crystal & symmetry & theory & remark & reciprocal of the direction-averaged inverse hole effective mass [m0] \\
\hline
tetragonal Rb2MgI4 & I4/mmm, no. 139 & DFT (PBEsol) & doubtful: two programs disagree under PBEsol & 1.338 \\
cubic CsAsN2 & Fd-3m, no. 227 & LAK & doubtful & 1.036 \\